First-principles data

Compound	Symmetry	Case	Theory	Remark	Plasma energy from the DMFT conductivity integrated up to 0.5 eV [eV]
Ti₃N₃F	P4/mmm, #123	double counting: following, bands: r2scan, kelvin: 600, wavelength: 633	r2SCAN+DMFT at 600 K with no U on the anions, paramagnetic, from the conductivity under 0.5 eV	-	4.58
Co₃Mn₃Ge₂Te₄	P-6m2, #187	double counting: fixed, bands: r2scan, kelvin: 600, wavelength: 5000	r2SCAN+DMFT at 600 K with no U on the anions and a fixed double counting, paramagnetic, from the conductivity under 0.5 eV	-	2.85
Nb₆V₃O₁₁	P-3m1, #164	-	r2SCAN+DMFT at 600 K with no U on the anions, paramagnetic, from the conductivity under 0.5 eV	-	1.33
BaLaNbVO₆	P-42₁m, #113	double counting: fixed, kelvin: 600, wavelength: 555	r2SCAN+DMFT at 600 K with no U on the anions and a fixed double counting, paramagnetic, from the conductivity under 0.5 eV	-	1.82
CoGa2	P4/mmm	u: 4.0, double counting: fixed, kelvin: 600, wavelength: 555	r2SCAN+DMFT at 600 K with U = 4 eV and a fixed double counting, paramagnetic, from the conductivity under 0.5 eV	-	5.46
LuNi₇O₁₂	Im-3, #204	-	r2SCAN+DMFT at 600 K with no U on the anions, paramagnetic, from the conductivity under 0.5 eV	-	3.14
MgHf₃Co₄Sb₄	P-43m, #215	double counting: fixed, bands: r2scan, kelvin: 600, wavelength: 5000	r2SCAN+DMFT at 600 K with no U on the anions and a fixed double counting, paramagnetic, from the conductivity under 0.5 eV	-	2.72
Sc₂NbN₃	I4/mmm, #139	double counting: following, bands: r2scan, kelvin: 600, wavelength: 633	r2SCAN+DMFT at 600 K with no U on the anions, paramagnetic, from the conductivity under 0.5 eV	-	5.77
VWO₄	P-1, #2	double counting: fixed, bands: r2scan, kelvin: 600, wavelength: 633	r2SCAN+DMFT at 600 K with no U on the anions and a fixed double counting, paramagnetic, from the conductivity under 0.5 eV	as a metal, which may be false	0.88
Mg₂Ti₃N₅	R-3m, #166	double counting: following, bands: r2scan, kelvin: 600, wavelength: 5000	r2SCAN+DMFT at 600 K with no U on the anions, paramagnetic, from the conductivity under 0.5 eV	-	2.70
Mn₃Co₃Sb₄Te₂	P-3m1, #164	double counting: fixed, bands: r2scan, kelvin: 600, wavelength: 5000	r2SCAN+DMFT at 600 K with no U on the anions and a fixed double counting, paramagnetic, from the conductivity under 0.5 eV	-	3.55